Au3Sn4 in R-3m / r²SCAN+rVV10 / equilibrium crystal shape (ECS) elongation: 1.09 / Wulff shape flatness: 1.01 / surface energy weighted by Wulff facet area fractions: 0.726 J m⁻² / formation energy ΔE$_f$ for a 5 nm crystallite: 0.030 eV per atom / Wulff crystal sphericity: 0.95
TlSmS$_2$ in R$\bar{3}$m / hybrid DFT (HSE06) (remark: 4f levels left out) / theoretical E$_{gap}$: 2.19 eV
PrIrBr in P-3m1 / r²SCAN+D4 (remark: 4f moments left out) / net magnetic moment μ: 0.00 μ_B/atom
L12 NbZn3 in Pm-3m, (110) surface / DFT (PBEsol) / surface energy γ: 2.23 J m⁻²
MgHgSi$_2$As$_4$ in I$\bar{4}$, substitutional Co on the Si site (Co$_{\mathrm{Si}}$) / the study of a defect (r²SCAN, against HSE06's band edges) / mid-gap defect formation energy in the most favourable chemical-potential limit: 2.12 eV / ΔH$_f$ of the defect at E$_F$ = E$_{VBM}$ + E$_g$/2 on its energetically preferred site, in its most favorable growth limit: 2.12 eV
La3B2N3 in P2/m, (110) surface / DFT (r2SCAN) (remark: on (110), next to B and La) / dissociative adsorption energy of N$_2$ (adjacent fragments) with the functional used in this run: -3.89 eV
Sr$_2$ScIrO$_6$ in C2/m / DFT (r2SCAN) / formation energy: -2.65 eV per atom
La$_{12}$Ni$_6$Ge in Im$\bar{3}$ / DFT (r2SCAN) / formation energy: -0.29 eV per atom
Ba$_2$ZnO$_3$ in C2/c / DFT (r2SCAN) / formation energy: -2.46 eV per atom
Ta$_2$CTe$_2$ in P$\bar{3}$m1 / vdW-DF-cx / ρ: 10.88 g/cc / E$_{hull}$ (compound itself excluded from the hull): -17 meV/atom / DOS at E$_F$: 0.16 per eV per atom
MgRh$_2$Sb in Fm$\bar{3}$m / r²SCAN+rVV10 / ρ: 9.40 g/cc / atomization energy per atom: 4.61 eV per atom / DOS at E$_F$: 0.543 per eV per atom
ScHf$_3$N$_4$ in Pm$\bar{3}$m / DFT (r2SCAN) / ρ: 11.53 g/cc / E$_{hull}$ (compound itself excluded from the hull): 12 meV/atom / DOS at E$_F$: 0.25 per eV per atom